PET-MAD-S 1.6+D3(BJ) (machine-learned potential) predicts that Cu₃AgCd₂Ge₂Se₄Te₄ (space group P1) has a bulk modulus of 53 GPa. LDA predicts that CaZn4Si3 (space group P4/mmm) has a bulk modulus of 87 GPa. r²SCAN predicts that Zr₂Nb₂BiSb (space group Cmcm) has a bulk modulus of 123 GPa. rev-vdW-DF2 predicts that ordered WSe₁.₂₅Te₀.₇₅ (space group P3m1) has a bulk modulus of 47 GPa. PBEsol predicts that Rb2AsOF5 (space group I4mm) has a bulk modulus of 19 GPa. PBEsol predicts that spinel SnGe₂N₄ has a bulk modulus of 210 GPa. vdW-DF-cx predicts that Nb₂O₅ (space group C2/m) (remark: doubtful: it relaxed to a cell whose proportions differ from the given one's by over 8%) has a bulk modulus of 64 GPa. PBEsol gives Mg5YAg6 (space group P2/m) a bulk modulus of 72 GPa. r²SCAN gives TiZrO (space group P3m1) a bulk modulus of 179 GPa. PET-OMAD-S (machine-learned potential) gives CaIrPtSi₂ (space group P4/nmm) a bulk modulus of 146 GPa. PBEsol gives V2Ti2O7 (space group P-1) a bulk modulus of 128 GPa. PBEsol gives K₂HfHF₅ (space group Amm2) a bulk modulus of 55 GPa.